Simulation summary

We ran r2SCAN on ScMgAl2 (space group P4/mmm) and found that its elastic shear modulus is 66 GPa and its Young's modulus is 153 GPa. When BeGeN2 (space group P-4m2) is calculated with HSE06, the magnetic moment is 0.00 μB per atom. We ran HSE06 on La$_{3}$AlTiS$_{7}$ (space group P6$_{3}$, no. 173) and found that its calculated minimum direct energy gap is 1.29 eV and its calculated energy gap including spin-orbit interaction is 1.24 eV. When ZnInGa$_{3}$ON$_{4}$ (space group R3m, no. 160) is calculated with r2SCAN+rVV10, the ρ$_{calc}$ is 6.27 g cm⁻³, the signed distance to the hull of all other phases (positive above) is 66 meV atom⁻¹ and the cohesive energy E$_{c}$ is 4.27 eV atom⁻¹. When AuGa (space group Pnma) is calculated with r2SCAN+rVV10, the bulk modulus B$_{0}$ is 110 GPa. When Zr3TaO3NS4 (space group P21) is calculated with r2SCAN with the gap of HSE06, with independent particles, the maximum principal index of refraction at λ = 532 nm is 2.96. When MgCuSi (space group P6$_{3}$/mmc, no. 194) is calculated with r2SCAN, the ρ$_{calc}$ is 4.17 g cm⁻³, the signed distance to the hull of all other phases (positive above) is 106 meV atom⁻¹, the cohesive energy E$_{c}$ is 3.51 eV atom⁻¹ and the density of states at the Fermi energy is 0.29 per eV per atom. We ran r2SCAN on MoTc2Si (space group P42/mmc) and found that its bulk modulus B$_{0}$ is 282 GPa. When La$_{3}$AlO$_{5}$ (space group P4/mmm, no. 123) is calculated with r2SCAN, the ΔH$_{f}$ is -3.31 eV atom⁻¹. We ran r2SCAN+DMFT at 600 K with a fixed double counting on Co9Fe2Dy (space group P4/mbm, #127) (remark: 4f levels left out) and found that its visible light transmittance of a 10 nm metal film (DMFT) is 21 %, its calculated paramagnetic-state gap in the dynamical mean-field theory calculation of optical properties is 0.0 eV, its DMFT optical conductivity integrated up to 0.5 eV, normalized to the band-structure value is 78 %, its DMFT absorption coefficient at 5000 nm is 34.6 per μm, its reflectivity at 5000 nm (DMFT) is 87 % and its share of incident solar energy absorbed by a flat surface in DMFT is 31 %. When HfSnO$_{3}$ (space group R3m, no. 160) is calculated with HSE06, the high-frequency relative permittivity is 4.92, the min. optical phonon freq. (Γ point) is 135 1/cm and the maximum zone-center phonon frequency with LO-TO splitting is 668 1/cm. When Ir$_{2}$Pt$_{6}$BeSi$_{3}$ (space group P$\bar{4}$m2, no. 115) is calculated with r2SCAN, the ρ$_{calc}$ is 15.50 g cm⁻³, the signed distance to the hull of all other phases (positive above) is 2 meV atom⁻¹, the cohesive energy E$_{c}$ is 6.24 eV atom⁻¹ and the density of states at the Fermi energy is 0.30 per eV per atom. When La3Au3Sb4 (space group I-43d) (temperature: 300, bands: hse06, carriers: electrons, doping: 19) is calculated with perturbation theory (r2SCAN), the high-frequency dielectric constant ε$_{∞}$ used in the AMSET calculation is 22.7. We ran r2SCAN on ZnBe$_{4}$Se$_{5}$ (space group R3m, no. 160) (temperature: 300, grain: 20) and found that its lattice thermal conductivity along the most conductive direction at 300 K (BTE, r2SCAN) is 35.69 W/mK, its isotropic average of the lattice thermal conductivity tensor at 300 K without isotopic disorder (phonon Boltzmann equation, r2SCAN meta-GGA) is 36.34 W/mK, its τ$_{4ph}$⁻¹/τ$_{tot}$⁻¹ for heat-carrying modes (r2SCAN-BTE, T = 300 K) is 7.5 %, its thermal-conductivity-weighted median phonon mean free path at 300 K from r2SCAN BTE calculations is 76.1 nm, its κ$_{lat}$ along the a axis at 300 K from the phonon Boltzmann equation in r2SCAN is 35.69 W/mK and its lattice thermal cond. κ$_{latt}$ ∥ b (T = 300 K, r2SCAN, Boltzmann eq.) is 35.69 W/mK. We ran r2SCAN on the (110) surface of rutile TiO2 (space group P42/mnm) and found that its γ$_{surf}$ is 0.79 J/m2. As measured, TiO2 (rutile, P42/mnm) has a mean surface energy of 2.2 J/m² (surface enthalpy). When Ag$_{6}$Cd$_{3}$Sb$_{4}$Se$_{9}$S$_{3}$ (space group R3, no. 146) is calculated with HSE06, the calculated VBM–CBM gap is 1.25 eV. We ran r2SCAN, from the optical spectrum on Li$_{5}$MgHf$_{18}$N$_{24}$ (space group Cmmm, no. 65) and found that its Drude plasma energy ħω_p is 4.79 eV. When ZnSnO$_{2}$ (space group Pbca, no. 61) is calculated with an independent-particle absorption spectrum (r2SCAN, shifted to HSE06's gap), the calculated blueshift of the optical absorption onset from the electronic band gap is 0.02 eV, the birefringence value (Δn) at λ = 589 nm is 0.027 and the 589 nm refractive index is 2.26. We ran r2SCAN on BaWO$_{3}$F$_{2}$ (space group P2$_{1}$, no. 4) and found that its magnetic moment is 0.00 μB per atom. We ran r2SCAN+U with independent particles and r2SCAN+U's gap, at long wavelengths on orthorhombic SrCuO$_{2}$ and found that its long-wavelength birefringence in the independent-particle approximation is 0.777 and its static refractive index in the independent-particle approximation is 2.29. We ran r2SCAN on Li$_{4}$Mg$_{2}$AlSi (space group P$\bar{4}$m2, no. 115) and found that its magnetic moment is 0.00 μB per atom. We ran r2SCAN on SrNd$_{3}$Te$_{4}$ (space group Pm$\bar{3}$m, no. 221) and found that its elastic shear modulus is 26 GPa and its Young's modulus is 68 GPa. We ran r2SCAN on Sc$_{3}$S$_{4}$ (space group R$\bar{3}$m, no. 166) and found that its cell volume per atom is 20.7 Å^3/atom. When Cu$_{6}$Pd$_{4}$Po$_{4}$Te$_{7}$ (space group P$\bar{3}$m1, no. 164) is calculated with r2SCAN, the ρ$_{calc}$ is 8.88 g cm⁻³, the signed distance to the hull of all other phases (positive above) is 128 meV atom⁻¹, the cohesive energy E$_{c}$ is 3.13 eV atom⁻¹ and the density of states at the Fermi energy is 0.59 per eV per atom. We ran r2SCAN+rVV10 on Rb$_{2}$Mn$_{3}$Te$_{4}$ (space group Ibam, no. 72) and found that its elastic shear modulus is 12 GPa and its Young's modulus is 31 GPa. We ran r2SCAN+U on CuMoO$_{4}$ (space group P2$_{1}$/c, no. 14) and found that its magnetic moment is 0.00 μB per atom. We ran r2SCAN on Cu$_{6}$ZnAl (space group Fm$\bar{3}$m, no. 225) (spin-orbit: if heavy) and found that its lowest principal value of ρ$_{e}$-ph at 300 K from r2SCAN with any correction for spin-orbit interaction is 3.94 μΩ cm, its ratio of worst-direction to best-direction resistivity in r2SCAN, after any SOC correction is 1.00, its ρ$_{ph}$(77 K) from Ziman's formula (r2SCAN, with any SOC correction) is 0.61 μΩ cm, its (1/ρ)(dρ/dT) of the phonon-limited resistivity at 300 K in r2SCAN with any SOC correction is 0.364 % per K, its τ$_{Drude}$ (300 K, r2SCAN, SOC-corrected where applicable) is 18.1 fs and its r2SCAN plasma energy including any spin-orbit correction is 8.28 eV. We ran r2SCAN on FeNi$_{2}$ (space group Immm, no. 71) and found that its cell volume per atom is 10.9 Å^3/atom. When Mg3MoO6 (space group R3) is calculated with r2SCAN, the lattice thermal conductivity along the most conductive direction at 300 K (BTE, r2SCAN) is 6.74 W/mK and the phonon thermal conductivity divided by linear expansion coefficient at 300 K from r2SCAN is 0.68 MW/m. When anti-B-sesquioxide-type Mg$_{3}$N$_{2}$ (space group C2/m, no. 12) is calculated with r2SCANh, the ΔH$_{f}$ is -0.83 eV atom⁻¹. Experiment gives Mg3N2 (Ia-3) a formation enthalpy of -461.2 kJ/mol (298 K). When Tl$_{2}$MgNiAl$_{10}$F$_{36}$ (space group P3m1, no. 156) is calculated with r2SCAN, the calculated VBM–CBM gap is 3.72 eV. We ran r2SCAN on KMoO3 (space group Pm-3m) and found that its ρ$_{calc}$ is 5.06 g cm⁻³, its signed distance to the hull of all other phases (positive above) is -1 meV atom⁻¹, its cohesive energy E$_{c}$ is 5.23 eV atom⁻¹ and its density of states at the Fermi energy is 0.21 per eV per atom.